According to r2SCAN meta-GGA, Pd$_\text{C}$ in 4H-CSi (space group P6$_3$mc) (on the 2b site with 4 Si neighbours at a mean 1.88 Å) has a nearest-neighbour distance d$_{NN}$ of Pd (neighbour: Si), charge +1 of 2.25 Å, a Pd off-site displacement, q = +1 of 0.41 Å, a nearest-neighbour distance d$_{NN}$ of Pd (neighbour: Si), charge 0 of 2.25 Å and a Pd off-site displacement, q = 0 of 0.47 Å.